First-principles data

Q: What does PW91 give for the (010) face of monoclinic PdTiSi2 [P21/m] (7.0 Å slab) (remark: doubtful: it includes the strain energy of another functional's geometry)?
A: The surface formation energy is 1.38 J/m2.

Task: estimate the PW91 result for the (110) face of gamma-CuBr (7.9 Å slab) (remark: doubtful: the cells may differ in a second way, such as a distortion that only some of them made, so their differences needn't come from the stated change).
Answer: surface formation energy 0.07 J/m2

Q: What does BLYP give for the (001) surface of InScO3 [C2/m] (13.1 Å film) (remark: doubtful: it includes the strain energy of another functional's geometry)?
A: The surface formation energy is 0.57 J/m2.

Task: estimate the PET-MAD-S 1.6 (machine-learned potential) result for the (10-11) face of α-Zr (4.9 Å slab) (remark: doubtful: the cells may differ in a second way, such as a distortion that only some of them made, so their differences needn't come from the stated change).
Answer: surface formation energy 1.54 J/m2
In the lab, Zr (α (hcp), P63/mmc) shows a mean surface energy of 1.9 J/m².

Task: estimate the BLYP result for the (11-20) face of AlB2-type Al2Th (8.8 Å slab) (remark: doubtful: it includes the strain energy of another functional's geometry).
Answer: surface formation energy 1.04 J/m2

Task: estimate the PET-OMat-S (machine-learned potential) result for the (11-20) face of trigonal WTaN2 [P3m1] (9.1 Å slab).
Answer: surface formation energy 1.03 J/m2

Q: What does PET-OMat-S (machine-learned potential) give for the (11-20) face of rhombohedral ordered Ga0.5Al0.5Sb [R3m] (13.2 Å slab)?
A: The surface formation energy is 0.49 J/m2.

Task: estimate the PBE result for the (001) face of orthorhombic MoW2Si6 [C222] (13.2 Å slab) (remark: doubtful: it includes the strain energy of another functional's geometry).
Answer: surface formation energy 1.98 J/m2